Comparing methods with experiment: density

### Na2SrGeS4 (R3c)
| source | value | notes |
|---|---|---|
| DFT (r2SCAN) | 2.96 g/cm³ | calculated |
| measured | 2.998 g/cm³ | trigonal, calculated from lattice parameters |

### BiOF (P4/nmm)
| source | value | notes |
|---|---|---|
| DFT (r2SCAN) | 10.13 g/cm³ | calculated |
| DFT (PBE) | 9.8 g/cm³ | calculated |
| measured | 9.1 g/cm³ | E0_1 type |
| measured | 9.21 g/cm³ | zavaritskite, from X-ray cell |
| measured | 9 g/cm³ | zavaritskite, measured specific gravity |

### wurtzite-stannite Cu2CdGeS4 (Pmn21)
| source | value | notes |
|---|---|---|
| r²SCAN+D4 | 4.68 g/cm³ | calculated |
| r²SCANh | 4.62 g/cm³ | calculated |
| DFT (PBE) | 4.48 g/cm³ | calculated |
| DFT (r2SCAN) | 4.62 g/cm³ | calculated |
| hybrid DFT (HSE06) | 4.54 g/cm³ | calculated |
| measured | 4.595 g/cm³ | wurtz-stannite, 300 K, X-ray |
| measured | 4.6 g/cm³ | orthorhombic, from X-ray cell |
| measured | 4.6067 g/cm³ | orthorhombic, from X-ray cell |

### ilmenite-type NaMnCl3
| source | value | notes |
|---|---|---|
| DFT (r2SCAN) | 2.64 g/cm³ | calculated |
| DFT (PBEsol) | 2.693 g/cm³ | calculated |
| hybrid DFT (HSE06) | 2.575 g/cm³ | calculated |
| r²SCAN+U+rVV10 | 2.67 g/cm³ | calculated |
| DFT (PBE) | 2.55 g/cm³ | calculated |
| measured | 2.62 g/cm³ | ilmenite type, 293 K, immersion in toluene |